Within r2SCAN+rVV10, a gain peak (mostly the N-H stretch of hydrogen-bonded NH bonded to two Si) in the infrared difference spectrum (after less before, reacting groups only, field normal to the surface, 20 cm-1 line width) of the step O-H* + HfCl4 → O-HfCl3* + HCl on β-Si3N4(0001) with 6.0 OH and 6.0 NH per nm² (1.5 nm² cell) (remark: not checked against measurements; the product may have lower forms) is found to have an infrared intensity gained (per cell, as that of one line of the same height) of 27 km/mol. Within HSE06 on r2SCAN geometries, a Ga atom (bonded to 4 O at 1.79 to 1.95 Å) in amorphous phase of In-Ga-Zn-O with 1:4:1 cation stoichiometry (defect-free, melt-quenched sample 7) (remark: such values missed their lab check; a learned potential made the glass) is found to have a quadrupole coupling C_Q of ⁷¹Ga of 26.3 MHz. Within hybrid DFT (HSE06), a substitutional Be atom adjacent to a substitutional Sn atom in diamond (C) (charge +1, spin 1/2, about Cs symmetry, nucleus: Sn with 6 C at 1.97 to 2.28 Å and 1 Be at 2.08 Å, part of the defect, 2.0 Å from the atom with the most spin) is found to have a net spin on the atom (in its Voronoi cell) of 0.019 electrons, a net s spin on the atom (in its PAW sphere) of -0.016 electrons, a net p spin on the atom (in its PAW sphere) of 0.016 electrons, a net d spin on the atom (in its PAW sphere) of 0.072 electrons and a net f spin on the atom (in its PAW sphere) of 0.006 electrons. Within harmonic transition-state theory on RPBE//rev-vdW-DF2, the splitting of surface-bound AlH$_{2}$(N(CH$_{3}$)$_{3}$) into surface-bound AlH$_{2}$ and N(CH$_{3}$)$_{3}$ fragments on the Al-terminated (100) face of NiAl (remark: only an estimate, as no saddle converged) is found to have a log10 of the forward rate constant in s⁻¹ (200 °C) of 4.9, a log10 of the forward rate constant in s⁻¹ (300 °C) of 6.4, a log10 of the forward rate constant in s⁻¹ (400 °C) of 7.4 and a log10 of the backward rate constant in s⁻¹ (300 °C, per site at unit coverages) of 7.0. Within harmonic transition-state theory on RPBE//rev-vdW-DF2, *N$_{2}$H$_{4}$ → *NH$_{2}$NH + *H on Mo(321) predosed with fluorine to 10.8 atoms nm⁻² (slab area 1.11 × 10⁻¹⁴ cm² per cell) is found to have a log10 of the backward rate constant in s⁻¹ (300 °C, per site at unit coverages) of 4.1. A Si atom (in C4H13N2O3Si; bonded to O and 2 N, and to O of the surface) of the adsorbed product of the step O-SiH(NMe2)2* + O3 → O-Si(NMe2)2(OOOH)* (earlier: SiH(NMe2)3 binds at O-H and loses NMe2 as HNMe2) on α-cristobalite SiO2(101) with 4.9 single silanols per nm² (coverage 0.61 per nm²) was studied in r2SCAN+rVV10 (remark: the product may have lower forms), where its bond length Si-O equals 1.67 Å, its shortest bond length Si-N equals 1.68 Å, its longest bond length Si-N equals 1.73 Å, its bond length Si-O (to the surface) equals 1.63 Å and its height above the adsorbate-free surface's top heavy atom equals 1.6 Å. Within ωB97X-D3(BJ), gas-phase ligand exchange between TaH(CH$_{3}$O)$_{4}$ and SiH$_{4}$ to form TaH$_{2}$(CH$_{3}$O)$_{3}$ and SiH$_{3}$OCH$_{3}$ is found to have a Ta-H distance (new bond in the first product) of 1.79 Å, a Ta-H Mayer bond order (new bond in the first product) of 0.98, a Hirshfeld charge on the Ta in the first product of 0.70 e, a Si-O distance (new bond in the second product) of 1.65 Å, a Si-O Mayer bond order (new bond in the second product) of 1.13 and a Hirshfeld charge on the Si in the second product of 0.38 e. Within r2SCAN+rVV10, a tetragonal PbZr$_{0.5}$Ti$_{0.5}$O$_{3}$(001) thin film (space group P4mm) with gold (001) top and bottom electrodes shorted together (16 cation planes thick, ending in (Zr,Ti)O2 below and PbO above, ordered alloy, fcc Au strained to fit the film, abrupt single-domain model, polarized toward the top interface, at the interface that the polarization points away from) (remark: not checked against measurements) is found to have a distance from the film's outermost cations to the electrode's first plane of 2.54 Å, a buckling of the electrode's first plane of 0.03 Å, a Bader charge of the nearer half of the electrode of 1.51 e/nm², a mean Bader charge of the film's outermost O of -1.18 e and a greatest height of the film's O beyond its outermost cations of 0.33 Å. An O atom (of a hydroxyl; neighbours Ga at 1.92 Å (which has 5 O), Ga at 2.04 Å (5 O); H at 0.973 Å; 0.97 Å from the defect) at interstitial H (charge +1; as a hydroxyl; nearest metals Ga at 2.4 Å, Ga at 2.4 Å, Ga at 2.7 Å, Ga at 2.8 Å and Ga at 3.0 Å) in amorphous In-Ga-O with In:Ga = 1:2 (1 eV smearing, energy calibration from the experimental ZnO peak position) was studied in r2SCAN with a full core hole (remark: not checked against measurements; a learned potential made the glass; includes a lasting rearrangement of the glass), where its peak cross-section of the O K-edge absorption (1st of 2 peaks) equals 1.34 Mb and its peak cross-section of the O K-edge absorption (2nd of 2 peaks) equals 0.98 Mb. F penetration into Rh(100) (F_ads → F_sub for the weakest-bound of 6 adatoms per cell (10.4 atoms nm⁻²), minimum-energy sites, subsurface site taken within the first 2.15 Å, coadsorbates staying on the surface) was studied in RPBE on rescaled rev-vdW-DF2 geometries (remark: not checked against measurements; the saddle leads to a state with another adatom moved), where its overall barrier (without zero-point energy) equals 2.53 eV. Within hybrid DFT (HSE06), Ga on the Hf site adjacent to the O vacancy in Hf1 O4 Zr1 (space group Pc, No. 7) (polar orthorhombic phase, Hf and Zr in alternate (001) planes, charge 0, spin 1/2, on the O site with 2 Hf and 1 Zr at a mean 2.11 Å, about C1 symmetry, nucleus: O with 1 Hf at 2.03 Å, 1 Ga at 2.05 Å and 1 Zr at 2.15 Å, 2.05 Å from the atom with the most spin) (remark: this charge is never the stable one) is found to have a net p spin on the atom (in its PAW sphere) of 0.061 electrons. Within HSE06 on r2SCAN geometries, a Zn atom (bonded to 4 O; 3.79 Å from the defect) at an O vacancy (charge 0; the missing O was bonded to 1 Ga and 2 Zn; nearest metals Zn at 1.6 Å, Zn at 1.6 Å, Ga at 1.6 Å, Zn at 3.2 Å and Zn at 3.4 Å) in amorphous Ga-Zn-O with Ga:Zn = 1:5 (remark: such values missed their lab check; a learned potential made the glass) is found to have a quadrupole coupling C_Q of ⁶⁷Zn of -16.6 MHz. An O atom (bonded to 4 In; 3.55 Å from the defect) at an O vacancy with one H 2.3 Å away (charge -1; as H on metal; the missing O was bonded to 1 In and 2 Ga; the metals nearest to the vacant site are Ga at 1.7 Å, In at 1.7 Å, Ga at 2.2 Å, Zn at 3.2 Å and In at 3.2 Å) in amorphous phase of In-Ga-Zn-O with 2:1:1 cation stoichiometry was studied in HSE06 on r2SCAN geometries (remark: such values missed their lab check; a learned potential made the glass; it may ionize in a larger cell; metals trap two of the electrons, and in HSE06 such forms are almost never as stable as charge +1), where its quadrupole coupling C_Q of ¹⁷O equals -2.67 MHz. Within r2SCAN-D4//ωB97X-D3(BJ), the product complex of the gas-phase oxygen transfer Rh(acac)(cod) + N2O → RhO(acac)(cod) + N2 (singlet; acac: acetylacetonate, cod: 1,5-cyclooctadiene) (remark: not checked against measurements; spin-contaminated) is found to have an enthalpy at 298 K relative to the separated reactants of 43.5 kJ/mol. Within DFT (r2SCAN), a regular O atom (as a self-trapping site) near the interface of amorphous HfO2 on amorphous SiO2 (1.1 Å into the amorphous HfO2 from interface 1, at a site bonded to 2 Hf, Fermi level at the VBM of amorphous HfO2) (remark: one site in one model; not checked against measurements) is found to have a formation energy from the neutral site as built (charge 0) of 0.00 eV. Within HSE06 on r2SCAN geometries, an O atom (bonded to 1 In and 2 Ga; 2.74 Å from the defect) at an O vacancy holding one H (charge +1; as H on metal; the missing O was bonded to 1 In and 2 Ga; nearest metals Ga at 1.9 Å, Ga at 2.1 Å, In at 2.2 Å, Ga at 3.6 Å and Ga at 3.6 Å) in amorphous In-Ga-O with In:Ga = 1:5 (remark: such values missed their lab check; a learned potential made the glass) is found to have a quadrupole coupling C_Q of ¹⁷O of 4.28 MHz. Within DFT (r2SCAN), Pd solute atom at an Hf lattice site near the I2 SF on (0001) of hexagonal Hf (space group P6$_{3}$/mmc, No. 194) is found to have a distance from Pd to its nearest atom (on the site nearest the fault plane) of 3.058 Å, a distance from Pd to its nearest atom (far from the fault) of 3.066 Å and a relaxation volume (far from the fault) of -9.3 Å³. Ce on the Ge site in tetragonal Ge1 Si3 (space group P$\bar{4}$m2, No. 115) (atomically ordered alloy) was studied in DD-RSH-CAM (remark: this method missed its lab check), where its highest stable charge equals 1 e and its lowest stable charge equals -1 e. Ga at the As site near the interface of pseudomorphic In$_{0.5}$Ga$_{0.5}$As on an InP(001) substrate (depth in In$_{0.5}$Ga$_{0.5}$As = 3.8 Å relative to interface 1, first-shell neighbours 2×Ga, 2×In) was studied in hybrid DFT (HSE06) (remark: one site in one model; one charge is only metastable; this method missed its lab check; includes rebonding), where its vertical level above valence band of In0.5Ga0.5As (charge +1 to 0) equals 0.16 eV, its relaxation energy after the vertical transition (charge +1 to 0) equals 0.21 eV and its mass-weighted displacement ΔQ between the charge states (+1/0) equals 5.4 amu^½ Å. Within LC-ωPBE-D3(BJ)/SMD//B3LYP-D4, Hf-O bond breaking by aqueous H$_{2}$O$_{2}$ in the Hf(OSiH$_{3}$)$_{2}$(OH)-OSiH$_{3}$ cluster model of Hf silicate without splitting the etchant's O-O bond (3 added explicit waters, c(etchant) = 1 mol/L, via initial addition of the new group to the metal) (remark: this method missed its lab check; the metal has fewer neighbors than in many solids, so may react far more easily than its film; the metal may hold too few waters; ωB97M-V's barriers on metals are below measured ones; forms with a further bridge, which can be much lower, were left out) is found to have a Gibbs energy barrier at 25 °C (largest rise from the reactants or any minimum reached first) of 52.3 kJ/mol and a log10 of the Eyring rate per bond in s⁻¹ (25 °C, 1 mol/L of etchant) of 3.6. Within DD-PBE0 on HSE06 geometries, Cr on the Zr site in monoclinic ZrO$_{2}$ (charge 0, spin 1, about C1 symmetry, nucleus: Zr with 7 O at 2.04 to 2.28 Å, 3.1 Å from the atom with the most spin) (remark: hardly checked against measurements for such a metal; the isotropic part lacks core polarization) is found to have an axial ⁹¹Zr hyperfine coupling b (A∥ = a + 2b) of -0.88 MHz. Ag_i in a-SiCN:H ([H] = 39 at.%) (cell average, taking the minimum-energy configuration from each cell) was studied in DD-PBE0 on r2SCAN geometries (remark: not checked against measurements; the glass is a bond-switching model), where its transition level above valence band (+1/-1) equals 3.09 eV. a single Ru adatom on bare monoclinic HfO2(-111) was studied in DFT (PBEsol) (remark: the same calculation in r2SCAN+rVV10 missed its lab check on barriers; a lower route may have been missed; the adatom is metastable, as it's lower once it enters or rearranges the surface; it may sink or react before it hops), where its hopping diffusion barrier in the easiest direction equals 1.376 eV and its hopping diffusion barrier in the second easiest direction equals 1.427 eV. Sn occupying Si sites at the (211) twin boundary of C11b WSi$_{2}$ (Si substitutional site, 2.5 Å off the boundary plane, 1 solute/0.85 nm²) was studied in DFT (r2SCAN) (remark: not checked against measurements), where its segregation energy from a substitutional site in bulk WSi2 (negative if bound) equals -0.32 eV.